Computed values

MACE-MPA-0 (machine-learned potential) run on Co2Ir4MoTa (Pm) finished: mixing energy relative to TaIr2Co and MoIr2Co in the Ama2 structure = 6.595 meV/atom